Computed values

Within r2SCAN+rVV10, a gain peak (mostly the antisymmetric C-H stretch of CH3 bonded to N) in the infrared difference spectrum (after less before, reacting groups only, field normal to the surface, 20 cm-1 line width) of the step O-H* + Hf(NEtMe)4 → O-Hf(NEtMe)3* + HNEtMe on Si(100)-(2×1) with 0.5 ML OH and 0.5 ML H (one of each on every dimer, OH all on one side of the row) (cell area 1.2 nm²) (remark: not checked against measurements; this method's intensities are noisy on Si and Ge, and weak ones by twofold or more; the product may have lower forms) is found to have an infrared intensity gained (per cell, as that of one line of the same height) of 22 km/mol.